{"compound": "Ta4Pt5Ge5", "space_group": "Cc, No. 9", "method": "HSE06", "calculated minimum direct energy gap [eV]": 1.48, "calculated fundamental gap including spin–orbit effects [eV]": 1.45}